[HSE] CaZn₂SiAs [I4mm]: theoretical energy gap = 0.00 eV
[HSE] Nb₅Ti [C2/m]: theoretical energy gap = 0.00 eV